Simulation summary

HfSi2 (Cmcm, No. 63), Hf-rich by 0.2 at.%
functional: PBEsol + transition-state theory with r²SCAN vibrations
remark: the same calculation in r2SCAN missed its lab check on diffusion in compounds; a lower path may exist
local Arrhenius slope −kB ∂ln D/∂(1/T) at 300 °C for net-transport, non-tracer D of whole formula units along b: 2.68 eV
lg(D∥b/(cm²/s)) for net, non-tracer transport of complete formula units, T = 100 °C: -42.2
lg(D∥b/(cm²/s)) for net, non-tracer transport of complete formula units, T = 300 °C: -29.6
lg(D∥b/(cm²/s)) for net, non-tracer transport of complete formula units, T = 400 °C: -26.1

RhAl (Pm-3m, No. 221), stoichiometric composition
functional: PBEsol + transition-state theory with r²SCAN vibrations
remark: the same calculation in r2SCAN missed its lab check on diffusion in compounds; a lower path may exist
activation energy for net-transport (non-tracer) diffusion of whole formula units at 300 °C: 4.00 eV
log10 of the mass-transport (not tracer) diffusion coefficient of whole formula units in cm²/s at 100 °C: -55.9
log10 of the mass-transport (not tracer) diffusion coefficient of whole formula units in cm²/s at 300 °C: -37.1
log10 of the mass-transport (not tracer) diffusion coefficient of whole formula units in cm²/s at 400 °C: -31.8

Ru2Al3 (I4/mmm, No. 139), Ru-rich by 0.2 at.%
functional: RPBE + transition-state theory with r²SCAN vibrations
remark: the same calculation in r2SCAN missed its lab check on diffusion in compounds; a lower path may exist; uses lower magnetic states in which it wasn't relaxed
activation energy for net-transport (non-tracer) diffusion of whole formula units along the c axis at 300 °C: 3.12 eV
common logarithm of the c-axis net-transport diffusivity (not the tracer value) of whole formula units in cm²/s at 100 °C: -44.1
common logarithm of the c-axis net-transport diffusivity (not the tracer value) of whole formula units in cm²/s at 300 °C: -29.4
common logarithm of the c-axis net-transport diffusivity (not the tracer value) of whole formula units in cm²/s at 400 °C: -25.3

ZrSi (Cmcm), 0.2 at.% excess Si
functional: RPBE + transition-state theory with r²SCAN vibrations
remark: the same calculation in r2SCAN missed its lab check on diffusion in compounds; a lower path may exist
local Arrhenius slope −kB ∂ln D/∂(1/T) at 300 °C for net-transport, non-tracer D of whole formula units along a: 3.84 eV
base-10 logarithm of the formula-unit diffusion coefficient for net, non-tracer transport parallel to a, in cm²/s, at 100 °C: -54.9
base-10 logarithm of the formula-unit diffusion coefficient for net, non-tracer transport parallel to a, in cm²/s, at 300 °C: -36.9
base-10 logarithm of the formula-unit diffusion coefficient for net, non-tracer transport parallel to a, in cm²/s, at 400 °C: -31.9

CaSi (Cmcm, No. 63), stoichiometric composition
functional: r²SCAN + transition-state theory with r²SCAN vibrations
remark: this method missed its lab check on diffusion in compounds; a lower path may exist; uses lower magnetic states in which it wasn't relaxed
local Arrhenius slope −kB ∂ln D/∂(1/T) at 300 °C for net-transport, non-tracer D of whole formula units along b: 3.32 eV
lg(D∥b/(cm²/s)) for net, non-tracer transport of complete formula units, T = 100 °C: -43.6
lg(D∥b/(cm²/s)) for net, non-tracer transport of complete formula units, T = 300 °C: -27.9
lg(D∥b/(cm²/s)) for net, non-tracer transport of complete formula units, T = 400 °C: -23.5
D0 for net transport of whole formula units (not tracer), ∥ b: 20 cm²/s
diffusional activation volume, net transport of stoichiometric formula units rather than tracer, b direction: -0.04 atomic volumes

Al2Sc (Fd-3m, No. 227), stoichiometric composition
functional: PBEsol + transition-state theory with r²SCAN vibrations
remark: the same calculation in r2SCAN missed its lab check on diffusion in compounds; a lower path may exist
activation energy for net-transport (non-tracer) diffusion of whole formula units at 300 °C: 3.02 eV
log10 of the mass-transport (not tracer) diffusion coefficient of whole formula units in cm²/s at 100 °C: -41.5
log10 of the mass-transport (not tracer) diffusion coefficient of whole formula units in cm²/s at 300 °C: -27.3
log10 of the mass-transport (not tracer) diffusion coefficient of whole formula units in cm²/s at 400 °C: -23.3

CoSi2 (Fm-3m, No. 225), Si-rich by 0.2 at.%
functional: r²SCAN + transition-state theory with r²SCAN vibrations
remark: this method missed its lab check on diffusion in compounds; a lower path may exist
activation energy for net-transport (non-tracer) diffusion of whole formula units at 300 °C: 3.05 eV
activation volume for net-transport (non-tracer) diffusion of whole formula units: 0.82 atomic volumes

RhSi (Pnma, No. 62), Rh-rich by 0.2 at.%
functional: RPBE + transition-state theory with r²SCAN vibrations
remark: the same calculation in r2SCAN missed its lab check on diffusion in compounds; a lower path may exist
activation energy for net-transport (non-tracer) diffusion of whole formula units along the c axis at 300 °C: 2.03 eV
common logarithm of the c-axis net-transport diffusivity (not the tracer value) of whole formula units in cm²/s at 100 °C: -30.8
common logarithm of the c-axis net-transport diffusivity (not the tracer value) of whole formula units in cm²/s at 300 °C: -21.2
common logarithm of the c-axis net-transport diffusivity (not the tracer value) of whole formula units in cm²/s at 400 °C: -18.6

CuAl (C2/m, No. 12), 0.2 at.% excess Al, monoclinic angle β = 125°
functional: RPBE + transition-state theory with r²SCAN vibrations
remark: the same calculation in r2SCAN missed its lab check on diffusion in compounds; leaves out a mechanism that could be faster; a lower path may exist
activation energy for net-transport (non-tracer) diffusion of whole formula units along the c axis at 300 °C: 1.57 eV
common logarithm of the c-axis net-transport diffusivity (not the tracer value) of whole formula units in cm²/s at 100 °C: -21.4
common logarithm of the c-axis net-transport diffusivity (not the tracer value) of whole formula units in cm²/s at 300 °C: -14.8
common logarithm of the c-axis net-transport diffusivity (not the tracer value) of whole formula units in cm²/s at 400 °C: -12.7

RuSi (Pm-3m), 0.2 at.% excess Si
functional: RPBE + transition-state theory with r²SCAN vibrations
remark: the same calculation in r2SCAN missed its lab check on diffusion in compounds; a lower path may exist
activation energy for net-transport (non-tracer) diffusion of whole formula units at 300 °C: 3.70 eV
log10 of the mass-transport (not tracer) diffusion coefficient of whole formula units in cm²/s at 100 °C: -48.7
log10 of the mass-transport (not tracer) diffusion coefficient of whole formula units in cm²/s at 300 °C: -31.3
log10 of the mass-transport (not tracer) diffusion coefficient of whole formula units in cm²/s at 400 °C: -26.4

ScAl (Pm-3m, No. 221), Al-rich by 0.2 at.%
functional: PBEsol + transition-state theory with r²SCAN vibrations
remark: the same calculation in r2SCAN missed its lab check on diffusion in compounds; a lower path may exist
activation energy for net-transport (non-tracer) diffusion of whole formula units at 300 °C: 1.72 eV
log10 of the mass-transport (not tracer) diffusion coefficient of whole formula units in cm²/s at 100 °C: -29.6
log10 of the mass-transport (not tracer) diffusion coefficient of whole formula units in cm²/s at 300 °C: -21.3
log10 of the mass-transport (not tracer) diffusion coefficient of whole formula units in cm²/s at 400 °C: -19.1

Rh2Si (Pnma), 0.2 at.% excess Si
functional: r²SCAN + transition-state theory with r²SCAN vibrations
remark: this method missed its lab check on diffusion in compounds; a lower path may exist
activation energy for net-transport (non-tracer) diffusion of whole formula units along the c axis at 300 °C: 2.04 eV
common logarithm of the c-axis net-transport diffusivity (not the tracer value) of whole formula units in cm²/s at 100 °C: -30.1
common logarithm of the c-axis net-transport diffusivity (not the tracer value) of whole formula units in cm²/s at 300 °C: -20.5
common logarithm of the c-axis net-transport diffusivity (not the tracer value) of whole formula units in cm²/s at 400 °C: -17.8
D0 for net transport of whole formula units (not tracer), ∥ c: 0.003 cm²/s
activation volume of the effective mass-transport diffusion coefficient of complete formula units, non-tracer, ∥ c: 0.90 atomic volumes

Al4Ca (I4/mmm), stoichiometric crystal
functional: r²SCAN + transition-state theory with r²SCAN vibrations
remark: this method missed its lab check on diffusion in compounds; a lower path may exist
Ea of the formula-unit net-transport diffusivity (not tracer) at 300 °C, ⊥ c: 3.08 eV
log10[Df.u. (cm² s⁻¹)] for net mass transport, not tracer diffusion, at 100 °C, ⊥ c: -42.8
log10[Df.u. (cm² s⁻¹)] for net mass transport, not tracer diffusion, at 300 °C, ⊥ c: -28.2
log10[Df.u. (cm² s⁻¹)] for net mass transport, not tracer diffusion, at 400 °C, ⊥ c: -24.2
D0 for net transport of whole formula units (not tracer), ⟂ c: 0.09 cm²/s
activation volume of the effective mass-transport diffusion coefficient of complete formula units, non-tracer, ⊥ c: 1.70 atomic volumes

Al8Mo3 (C2/m), 0.2 at.% excess Al, cell with β = 101°
functional: RPBE + transition-state theory with r²SCAN vibrations
remark: the same calculation in r2SCAN missed its lab check on diffusion in compounds; a lower path may exist
activation energy for net-transport (non-tracer) diffusion of whole formula units along the c axis at 300 °C: 4.29 eV
common logarithm of the c-axis net-transport diffusivity (not the tracer value) of whole formula units in cm²/s at 100 °C: -58.0
common logarithm of the c-axis net-transport diffusivity (not the tracer value) of whole formula units in cm²/s at 300 °C: -37.8
common logarithm of the c-axis net-transport diffusivity (not the tracer value) of whole formula units in cm²/s at 400 °C: -32.2

VSi2 (P6222), stoichiometric crystal
functional: RPBE + transition-state theory with r²SCAN vibrations
remark: the same calculation in r2SCAN missed its lab check on diffusion in compounds; leaves out a mechanism that could be faster; a lower path may exist
Ea of the formula-unit net-transport diffusivity (not tracer) at 300 °C, ⊥ c: 6.44 eV
log10[Df.u. (cm² s⁻¹)] for net mass transport, not tracer diffusion, at 100 °C, ⊥ c: -85.0
log10[Df.u. (cm² s⁻¹)] for net mass transport, not tracer diffusion, at 300 °C, ⊥ c: -54.7
log10[Df.u. (cm² s⁻¹)] for net mass transport, not tracer diffusion, at 400 °C, ⊥ c: -46.3

Al3Nb (I4/mmm, No. 139), stoichiometric compound, Al3Ti-type (D0_22) structure
functional: RPBE + transition-state theory with r²SCAN vibrations
remark: the same calculation in r2SCAN missed its lab check on diffusion in compounds; leaves out a mechanism that could be faster; a lower path may exist
Ea of the formula-unit net-transport diffusivity (not tracer) at 300 °C, ⊥ c: 4.34 eV
log10[Df.u. (cm² s⁻¹)] for net mass transport, not tracer diffusion, at 100 °C, ⊥ c: -58.3
log10[Df.u. (cm² s⁻¹)] for net mass transport, not tracer diffusion, at 300 °C, ⊥ c: -37.8
log10[Df.u. (cm² s⁻¹)] for net mass transport, not tracer diffusion, at 400 °C, ⊥ c: -32.1